DFT results

wurtzite-structure ZnO with 8.33% of its cation sites occupied by Be, (0001) film, -1% biaxial strain, one Zn44Be4O48 SQS by r2SCAN+rVV10 (remark: not checked against measurements) → k_t² 6.0 %